Calculated properties

1. Sr₂Cu₇AgAs₄ [Cc], two solute atoms far from each other: SevenNet-l3i5 (machine-learned potential) binding energy E_b of the defect pair (negative for attraction) 0.060 eV
2. Al₆N₂P₃As [Cm]: RS-DDH calculated largest energy gap near the Fermi level 1.414 eV, calculated energy gap between occupied and unoccupied states 1.414 eV
3. Fe₂Pd₅Au [Pbam], neutral gold vacancy, supercell size: 32 atoms: r²SCAN+rVV10 DOS within ~0.4 eV of E_F 0.695 states/eV per atom, near-E_F spin polarization -56.21 %, net spin magnetisation per cell 34.17 Bohr magnetons, largest local magnetic moment (spin contribution) 3.609 Bohr magnetons
4. ordered Cs₀.₅Li₀.₅Cl(1 0 0) slab [P4/nmm], 12.1 Å slab: mTASK ionization potential (IP) 6.57 eV
5. FeCo₃Ga₂(1 1 0) slab [P4/mmm], 4.0 Å slab: HSE (remark: doubtful: it includes the strain energy of another functional's geometry) surface energy σ 1.42 J/m²
6. HfSnS3Se [P-1], Br substituting for Se, 1 in 4: HSE06+D3(BJ) (remark: doubtful: it includes the strain energy of another functional's geometry) substitution energy E_sub -0.01 eV
7. CrZn₄(1 1 0) slab [I4/m], 12.6 Å slab: r²SCAN+rVV10 work function 4.19 eV
8. H₃Sn₂PCO₃Cl₂ [P1̄], germanium dopant on a phosphorus site, site fraction 1/4: HSE calculated largest energy gap near the Fermi level 2.908 eV, calculated energy gap between occupied and unoccupied states 1.150 eV, net spin magnetisation per cell 1 Bohr magnetons, largest local magnetic moment (spin contribution) 0.198 Bohr magnetons
9. Ba₂Zn(1 0 1) slab [I4/mcm], 5.5 Å slab: LDA work function 0.86 eV
10. Ti₃MnFe₂ [P4/mmm], magnesium dopant on a manganese site, site fraction 1/4: r²SCAN (remark: doubtful) a 3.027 angstrom, lattice parameter c 9.290 angstrom, doped-site bond distance d_avg, averaged over the 8 nearest neighbours 2.776 angstrom, volume change per atom 9.745 %
11. Zr4AlC2Sb [P-6m2], neutral Zr vacancy (site 2 of 2), 32-atom cell, from the pure elements: PET-MAD-S 1.6 (machine-learned potential) defect formation energy 5.05 eV
12. Al₃Ga₃S₆Te₂Se [Cm]: PET-OMat-S (machine-learned potential) atomic volume 25.0 Å^3/atom